DFT results

We ran DFT (PBEsol) on LiScPt (P21/m) and found that its electronic DOS in a window of about ±0.4 eV centered on the Fermi energy is 0.588 states/eV per atom and its largest normal-mode wavenumber at the simulation cell's Brillouin-zone center is 507.7 cm⁻¹. When cubic SnP2 (Pa-3) is calculated with HLE17, the electronic DOS in a window of about ±0.4 eV centered on the Fermi energy is 0.237 states/eV per atom. We ran r2SCAN meta-GGA on orthorhombic TaGa2Co (F222) and found that its electronic DOS in a window of about ±0.4 eV centered on the Fermi energy is 0.658 states/eV per atom and its largest normal-mode wavenumber at the simulation cell's Brillouin-zone center is 267.1 cm⁻¹. When monoclinic ordered Ti2Ta0.5Nb0.5Mo3 (Cm) is calculated with r2SCAN+rVV10, the electronic DOS in a window of about ±0.4 eV centered on the Fermi energy is 0.865 states/eV per atom. We ran optB88-vdW on CoNiCu10 (C2/m) and found that its electronic DOS in a window of about ±0.4 eV centered on the Fermi energy is 0.621 states/eV per atom, its spin polarisation of the electronic states near the Fermi level is -33.50 % and its maximum local spin moment is 1.165 μ_B. We ran DFT (PBEsol) on monoclinic TiSi (P21/m) and found that its electronic DOS in a window of about ±0.4 eV centered on the Fermi energy is 0.458 states/eV per atom. When modified-fluorite RuO2 is calculated with DFT-LDA, the electronic DOS in a window of about ±0.4 eV centered on the Fermi energy is 0.513 states/eV per atom. When Cr3Si-type Ta3Pt is calculated with HISS (remark: doubtful: the average over energy may be far from the value at the Fermi level itself, and can even change the other way), the electronic DOS in a window of about ±0.4 eV centered on the Fermi energy is 0.743 states/eV per atom. When orthorhombic In3SbSeS (Cmcm) is calculated with r2SCAN meta-GGA, the electronic DOS in a window of about ±0.4 eV centered on the Fermi energy is 0.297 states/eV per atom and the largest normal-mode wavenumber at the simulation cell's Brillouin-zone center is 223.8 cm⁻¹. We ran r2SCAN meta-GGA on AlB2-type YB2 (P6/mmm) and found that its electronic DOS in a window of about ±0.4 eV centered on the Fermi energy is 0.296 states/eV per atom, its ħω_p (directional average) is 5.219 eV, its intraband plasma frequency ωp (E ∥ ab) is 5.407 eV, its intraband plasma frequency ωp (E ∥ c) is 4.821 eV, its orientation-averaged ρλ product is 12.19 10⁻¹⁶ Ω m² and its ρ0λ within the basal plane is 11.16 10⁻¹⁶ Ω m². When tetragonal Y8Si5C (I-4) (ε_biax = +1.2% in the (001) plane) is calculated with DFT (PBEsol), the electronic DOS in a window of about ±0.4 eV centered on the Fermi energy is 0.421 states/eV per atom, the E_strained − E_unstrained is 3.707 meV per atom and the average in-plane normal stress (+ tensile, − compressive) is 2.176 GPa. We ran HSE12s on orthorhombic Pd3O4 (Cmmm) and found that its electronic DOS in a window of about ±0.4 eV centered on the Fermi energy is 0.318 states/eV per atom and its largest normal-mode wavenumber at the simulation cell's Brillouin-zone center is 602.2 cm⁻¹. We ran HSEsol on monoclinic ordered Cd0.5Hg0.5SnSe (Pm) and found that its electronic DOS in a window of about ±0.4 eV centered on the Fermi energy is 0.224 states/eV per atom and its HgSnSe–CdSnSe mixing energy (P3m1 endmembers as reference) is -2.189 meV per atom. We ran AM05 on monoclinic Ni3Cu2Pt (C2/m) and found that its electronic DOS in a window of about ±0.4 eV centered on the Fermi energy is 1.306 states/eV per atom, its spin polarisation of the electronic states near the Fermi level is -38.76 % and its maximum local spin moment is 0.494 μ_B. When orthorhombic Mg3Ni4Pd2Sb3 (Imm2) is calculated with LDA (VWN), the electronic DOS in a window of about ±0.4 eV centered on the Fermi energy is 0.436 states/eV per atom. When cubic Ru4Al3Ge (Im-3m) is calculated with LAK, the electronic DOS in a window of about ±0.4 eV centered on the Fermi energy is 0.629 states/eV per atom and the RuAl–RuGe mixing energy (Pm-3m endmembers as reference) is -49.57 meV per atom. We ran AM05 on monoclinic Ti2Al3Ag3 (Pm) (remark: doubtful: the cells may differ in a second way, such as a distortion that only some of them made, so their differences needn't come from the stated change) and found that its electronic DOS in a window of about ±0.4 eV centered on the Fermi energy is 0.577 states/eV per atom. When cubic perovskite BaNbO3 (Pm-3m) is calculated with HSE06 hybrid DFT, the electronic DOS in a window of about ±0.4 eV centered on the Fermi energy is 0.213 states/eV per atom. When Sc4Fe3Ru (Im-3m) is calculated with HSE06 hybrid DFT (remark: doubtful: the cell isn't fully relaxed), the electronic DOS in a window of about ±0.4 eV centered on the Fermi energy is 0.305 states/eV per atom, the spin polarisation of the electronic states near the Fermi level is 63.41 %, the largest normal-mode wavenumber at the simulation cell's Brillouin-zone center is 287.6 cm⁻¹, the maximum local spin moment is 3.245 μ_B and the ScFe–ScRu mixing energy (Pm-3m endmembers as reference) is -141.4 meV per atom. We ran r2SCAN+SOC on NbAg2Au2 (Cm) and found that its electronic DOS in a window of about ±0.4 eV centered on the Fermi energy is 0.690 states/eV per atom and its NbAu4–NbAg4 mixing energy (I4/m endmembers as reference) is -63.25 meV per atom. We ran r2SCAN+rVV10 on monoclinic Co2NiSi3P6 (C2) and found that its electronic DOS in a window of about ±0.4 eV centered on the Fermi energy is 0.456 states/eV per atom. We ran DFT (PBEsol) on tetragonal ordered MgAuAl0.5Ga0.5 (P-4m2) and found that its electronic DOS in a window of about ±0.4 eV centered on the Fermi energy is 0.377 states/eV per atom, its largest normal-mode wavenumber at the simulation cell's Brillouin-zone center is 286.6 cm⁻¹ and its MgAuGa–MgAuAl mixing energy (F-43m endmembers as reference) is -1.582 meV per atom. We ran OFR2 on Ge4S5Se3 (Pm) (on the lattice of Pt4S5Se3) and found that its electronic DOS in a window of about ±0.4 eV centered on the Fermi energy is 0.191 states/eV per atom. We ran HSE06 hybrid DFT on monoclinic La2IrAg (P21/m) and found that its electronic DOS in a window of about ±0.4 eV centered on the Fermi energy is 0.581 states/eV per atom. We ran LDA (VWN) on trigonal NbSn3S8 (P-3m1) (at a pressure of 2 GPa) and found that its electronic DOS in a window of about ±0.4 eV centered on the Fermi energy is 0.303 states/eV per atom. When monoclinic Fe2Sb2O7 (C2/m) is calculated with r2SCAN meta-GGA (remark: not the ground state), the electronic DOS in a window of about ±0.4 eV centered on the Fermi energy is 0.241 states/eV per atom, the spin polarisation of the electronic states near the Fermi level is -85.79 %, the shear modulus (VRH average) is 25.80 GPa, the VRH Young's modulus is 70.15 GPa, the maximum local spin moment is 3.606 μ_B and the Voigt-Reuss-Hill Poisson ratio ν_VRH is 0.359. We ran vdW-DF3-opt1 on cubic CaCd3O4 (Pm-3m) and found that its electronic DOS in a window of about ±0.4 eV centered on the Fermi energy is 0.177 states/eV per atom and its CaO–CdO mixing energy (Fm-3m endmembers as reference) is -15.5 meV per atom. We ran HSE12s on cubic ordered Co3Si0.5Ge0.5 (Fm-3m) and found that its electronic DOS in a window of about ±0.4 eV centered on the Fermi energy is 0.242 states/eV per atom, its spin polarisation of the electronic states near the Fermi level is 13.34 %, its maximum local spin moment is 1.791 μ_B and its Co3Ge–Co3Si mixing energy (Pm-3m endmembers as reference) is 7.475 meV per atom. We ran HISS on Zr2GaO (Cm) and found that its electronic DOS in a window of about ±0.4 eV centered on the Fermi energy is 0.503 states/eV per atom. We ran rev-vdW-DF2 on orthorhombic Ca3Mg3Ge2O2 (Fmm2) and found that its electronic DOS in a window of about ±0.4 eV centered on the Fermi energy is 0.110 states/eV per atom. We ran DFT-LDA on tetragonal ZrCoSi (P4/nmm) and found that its electronic DOS in a window of about ±0.4 eV centered on the Fermi energy is 0.749 states/eV per atom. We ran AM05 on orthorhombic ordered CaMgAu2Al0.5Ga0.5 (C222) and found that its electronic DOS in a window of about ±0.4 eV centered on the Fermi energy is 0.451 states/eV per atom.